With PET-OMat-S (machine-learned potential), we obtain for CdMnO<sub>2</sub> (C2/m) (+0.8% uniaxial deformation along [100]) (remark: doubtful) an elastic strain energy of 0.305 meV per atom and a uniaxial stress σ (positive in tension) of 1.030 GPa.
With PET-OMAD-S+D3(BJ) (machine-learned potential), we obtain for Ga<sub>3</sub>AlP<sub>3</sub>As (R3m) (+3% equibiaxial strain in (0001)) an elastic strain energy of 18.58 meV per atom and a mean in-plane stress (negative in compression) of 4.755 GPa.
With DFT (PBEsol), we obtain for Sr2AlTaO6 (C2/m) (-1.5% uniaxial strain along [010]) an elastic strain energy of 2.397 meV per atom and a uniaxial stress σ (positive in tension) of -4.411 GPa.
With SevenNet-0 (machine-learned potential), we obtain for Sc<sub>2</sub>AgGeN<sub>4</sub> (P-6m2) (shear strain of +2.25% between the [0001] and [11-20] directions) an elastic strain energy of 1.104 meV per atom and a tangential stress of 1.187 GPa.
Calculations on L10 NiFe (+1.2% equibiaxial strain in (001)) with MACE-MPA-0 (machine-learned potential) yield an elastic strain energy of 2.749 meV per atom and a mean in-plane stress (negative in compression) of 3.104 GPa.
With DFT (PBEsol), we obtain for HgZnSSe (R3m) (-3.6% uniaxial strain along [0001], other dimensions held) an elastic strain energy of 11.62 meV per atom and a uniaxial stress σ (positive in tension) of -4.217 GPa.
Calculations on ordered GaAs<sub>0.75</sub>Sb<sub>0.25</sub> (Cm) (+1% equibiaxial strain in (001)) with DFT (PBEsol) yield an elastic strain energy of 1.624 meV per atom and a mean in-plane stress (negative in compression) of 1.129 GPa.
Calculations on Ge2Si3 (R-3m) (+4.5% biaxial strain in the (11-20) plane, other dimensions held) with DFT-LDA yield an elastic strain energy of 51.29 meV per atom and a mean in-plane stress (negative in compression) of 8.102 GPa.
With SevenNet-0 (machine-learned potential), we obtain for Li3Ni3TeO8 (R-3m) (-1.6% biaxial strain in the (0001) plane) an elastic strain energy of 3.617 meV per atom and a mean in-plane stress (negative in compression) of -3.651 GPa.
With DFT (PBE), we obtain for ordered Ge<sub>0.5625</sub>Si<sub>0.4375</sub> (P3m1) (+1% equibiaxial strain in (10-10)) an elastic strain energy of 2.068 meV per atom and a mean in-plane stress (negative in compression) of 1.603 GPa.
With PET-OMat-S (machine-learned potential), we obtain for TiMoN<sub>2</sub> (P-6m2) (-1% equibiaxial strain in (10-10)) an elastic strain energy of 4.026 meV per atom and a mean in-plane stress (negative in compression) of -6.711 GPa.
With GFN1-xTB (tight binding), we obtain for InGa3N4 (P3m1) (-0.5% biaxial strain in the (0001) plane) an elastic strain energy of 0.387 meV per atom and a mean in-plane stress (negative in compression) of -0.926 GPa.
With DFT (r2SCAN), we obtain for RuWO<sub>5</sub> (Amm2) (-0.75% equibiaxial strain in (100)) (remark: doubtful: it includes the strain energy of another functional's geometry) an elastic strain energy of 4.548 meV per atom.
Calculations on CaCd<sub>2</sub>As<sub>2</sub> (P-3m1) (-1% equibiaxial strain in (0001)) with DFT (PBE) yield an elastic strain energy of 2.075 meV per atom and a mean in-plane stress (negative in compression) of -1.192 GPa.
Calculations on K<sub>2</sub>Ag<sub>2</sub>SeTe (P4mm) (+2% (001) biaxial strain, out-of-plane dimension fixed) with PET-OMat-S (machine-learned potential) yield an elastic strain energy of 3.825 meV per atom and a mean in-plane stress (negative in compression) of 0.996 GPa.
Calculations on SrZn<sub>2</sub>Ge<sub>2</sub> (I4/mmm) (+2% strain along the [100] axis, no transverse cell relaxation) with SevenNet-l3i5 (machine-learned potential) yield an elastic strain energy of 1.846 meV per atom and a uniaxial stress σ (positive in tension) of 1.370 GPa.
With PET-MAD-S 1.6 (machine-learned potential), we obtain for HfTiSe4 (Cmmm) (+4.5% uniaxial strain along [100]) an elastic strain energy of 20.49 meV per atom and a uniaxial stress σ (positive in tension) of 5.775 GPa.
Calculations on Ga<sub>3</sub>PAsSb (P3m1) (-1.5% equibiaxial strain in (0001)) with DFT (PBEsol) yield an elastic strain energy of 5.321 meV per atom and a mean in-plane stress (negative in compression) of -2.324 GPa.
With SevenNet-l3i5 (machine-learned potential), we obtain for an atomically thin sheet of Hf<sub>2</sub>S<sub>2</sub>SeTe (biaxially strained in plane by +2.4%) an elastic strain energy of 9.983 meV per atom and a mean in-plane 2D stress (positive = tensile) of 1.575 N/m.
Calculations on TaNb<sub>3</sub>C<sub>2</sub>N<sub>2</sub> (R-3m) (+1.6% (0001) biaxial strain, out-of-plane dimension fixed) with MACE-MPA-0 (machine-learned potential) yield an elastic strain energy of 12.71 meV per atom and a mean in-plane stress (negative in compression) of 10.94 GPa.
Calculations on Fe3CoPd4Ni4 (Pmm2) (+1.6% biaxial strain in the (001) plane) with MACE-MPA-0 (machine-learned potential) yield an elastic strain energy of 4.727 meV per atom and a mean in-plane stress (negative in compression) of 3.537 GPa.
With PET-MAD-S 1.6 (machine-learned potential), we obtain for GaScAl2O6 (R3) (+1% biaxial strain in the (0001) plane) an elastic strain energy of 2.963 meV per atom and a mean in-plane stress (negative in compression) of 4.940 GPa.
Calculations on HfTiV2Si4 (Pm) (+3% shear strain between [100] and [010]) with MACE-MPA-0 (machine-learned potential) yield an elastic strain energy of 3.884 meV per atom and a tangential stress of 2.871 GPa.
Calculations on CaSnSe2 (R-3m) (+2.25% biaxial strain in the (11-20) plane, other dimensions held) with SevenNet-l3i5 (machine-learned potential) yield an elastic strain energy of 8.684 meV per atom and a mean in-plane stress (negative in compression) of 2.113 GPa.